According to r2SCAN+rVV10, a (001)-oriented SrRuO3/P4mm-PbTiO3/SrRuO3 heterostructure with RuO2-terminated electrodes under short-circuit boundary conditions (21 cation planes with PbO outermost, SrRuO3 (Pm-3m perovskite) strained to the film's in-plane cell, sharp-interface monodomain model) (remark: not checked against measurements; carriers spilled into the film in r2SCAN+rVV10, so barriers and fields reflect a pinned band edge, not the interface) has a Pz(film center)/Pz(bulk) of 82 %.

At the r2SCAN+rVV10 level, an MFM capacitor at 0 V (ferroelectric: tetragonal P4mm PbTiO3 (001), both electrodes: Pt (001)) (17-cation-layer film, TiO2 termination, biaxial epitaxial strain of -1%, fcc-Pt strained to the film lattice, abrupt monodomain model) (remark: not checked against measurements) shows a Pz(film center)/Pz(bulk) of 100 %.

According to r2SCAN+rVV10, a shorted capacitor of polar (Pca21) Hf0.5Zr0.5O2 (001) between Si-ended CoSi2(001) electrodes (6 cation planes thick, ordered alloy, fluorite-type CoSi2 strained to fit the film, abrupt single-domain model, polarization counted from cubic fluorite) (remark: not checked against measurements; the electrode is strained by up to 5.1%; the film is so thin that its interfaces distort its middle) has a Pz(film center)/Pz(bulk) of 100 %.

At the r2SCAN+rVV10 level, a parallel-plate capacitor of wurtzite-type AlN(0001) with both Ag(111) plates grounded (8 cation planes in the film, lattice mismatch taken up by straining the fcc silver, sharp-interface monodomain model) (remark: not checked against measurements; the electrode is strained by up to 5.3%; an electrode reconstructed) shows a Pz(film center)/Pz(bulk) of 97 %.

According to r2SCAN+rVV10, a parallel-plate capacitor of wurtzite-type AlN(0001) with both Cu(110) plates grounded (8 cation planes in the film, lattice mismatch taken up by straining the fcc copper, sharp-interface monodomain model) (remark: not checked against measurements) has a Pz(film center)/Pz(bulk) of 98 %.

At the r2SCAN+rVV10 level, a wurtzite AlN (0001) film sandwiched between short-circuited RuO2-terminated SrRuO3(001) electrodes (8 cation planes thick, cubic perovskite SrRuO3 strained to fit the film, single domain) (remark: not checked against measurements; an electrode reconstructed; an interface reacted) shows a Pz(film center)/Pz(bulk) of 98 %.

At the r2SCAN+rVV10 level, a short-circuited WN(0001)/ZrO2(001)/WN(0001) capacitor with a polar Pca2_1 film and N-terminated electrodes (single-domain film of 8 cation layers, sharp interfaces, WN (NiAs structure) strained to the film lattice, P relative to cubic fluorite) (remark: not checked against measurements; the electrode is strained by up to 6.8%; an electrode reconstructed) shows a Pz(film center)/Pz(bulk) of 141 %.

According to r2SCAN+rVV10, a shorted capacitor of polar (Pca21) Hf0.5Zr0.5O2 (001) between W-ended WN(0001) electrodes (8 cation planes thick, ordered alloy, NiAs-type WN strained to fit the film, abrupt single-domain model, polarization counted from cubic fluorite) (remark: not checked against measurements; the electrode is strained by up to 7.2%) has a Pz(film center)/Pz(bulk) of 101 %.

According to r2SCAN+rVV10, a parallel-plate capacitor of wurtzite-type Al0.67Sc0.33N(0001) with both Al(111) plates grounded (8 cation planes thick, ordered alloy with zigzag chains of the rarer cation, fcc Al strained to fit the film, abrupt single-domain model, with 1 N added for each outermost cation at its top interface, polarized away from the top interface) (remark: not checked against measurements; an electrode reconstructed) has a Pz(film center)/Pz(bulk) of 97 %.

At the r2SCAN+rVV10 level, a parallel-plate capacitor of wurtzite-type Al0.67Sc0.33N(0001) with both Pt(111) plates grounded (MFM stack with abrupt interfaces, single-domain FE of 10 cation layers, lower-fraction cation in ordered zigzag chains, FCC platinum strained to the FE lattice) (remark: not checked against measurements) shows a Pz(film center)/Pz(bulk) of 101 %.

At the r2SCAN+rVV10 level, a parallel-plate capacitor of wurtzite-type Zn0.67Mg0.33O(0001) with both Pt(111) plates grounded (MFM stack with abrupt interfaces, single-domain FE of 8 cation layers, lower-fraction cation in ordered zigzag chains, FCC platinum strained to the FE lattice) (remark: not checked against measurements) shows a Pz(film center)/Pz(bulk) of 102 %.

At the r2SCAN+rVV10 level, an MFM capacitor at 0 V (ferroelectric: tetragonal P4mm KNbO3 (001), both electrodes: Pd (001)) (17 cation planes thick, ending in KO, fcc Pd strained to fit the film, abrupt single-domain model) (remark: not checked against measurements) shows a Pz(film center)/Pz(bulk) of 76 %.

At the r2SCAN+rVV10 level, a shorted capacitor of polar (Pca21) Hf0.5Zr0.5O2 (001) between Hf(0001) electrodes (8 cation planes thick, ordered alloy, hcp Hf strained to fit the film, abrupt single-domain model, polarization counted from cubic fluorite) (remark: not checked against measurements; the electrode is strained by up to 5.1%) shows a Pz(film center)/Pz(bulk) of 109 %.